Computed values

Task: estimate the r²SCAN result for HfMn₄In (F4̄3m).
Answer: formation energy from the elements -0.09 eV atom⁻¹

Task: estimate the r²SCAN result for RhHf₂N₂ (I4/mmm).
Answer: average Rh Bader charge -0.70 e, average Hf Bader charge 2.13 e and average N Bader charge -1.78 e

Task: estimate the r²SCAN result for YbRu₂O₆ (P3̄1m).
Answer: energy above the convex hull 9 meV atom⁻¹, cohesive energy 5.30 eV atom⁻¹, theoretical density 7.19 g/cm3 and formation energy per atom including spin-orbit coupling -1.790 eV atom⁻¹

Task: estimate the r²SCAN result for AgNiTiS₃ (P2₁/m).
Answer: distance between the nearest nickel and sulfur atoms 2.19 Å, distance between the nearest titanium and sulfur atoms 2.36 Å and distance between the nearest silver and sulfur atoms 2.65 Å

Task: estimate the r²SCAN result for SrCaSn2O6 (Pmc21).
Answer: C11 280 GPa, C12 107 GPa, C13 101 GPa, C22 264 GPa, C23 116 GPa and C33 276 GPa

Task: estimate the r²SCAN+U+rVV10 result for TlCdVCl₆ (C2/c).
Answer: energy above the convex hull 36 meV atom⁻¹, theoretical density 3.85 g/cm3 and formation energy per atom including spin-orbit coupling -1.337 eV atom⁻¹

Task: estimate the r²SCAN result for TiTa₄Ir₅ (P4/mmm).
Answer: C11 472 GPa, C12 166 GPa, C13 212 GPa, C33 465 GPa, C44 130 GPa and C66 59.9 GPa

Task: estimate the r²SCAN result for Ni3Sn4 (R-3m).
Answer: average Bader volume of Ni 14.5 Å³ and average Bader volume of Sn 21.0 Å³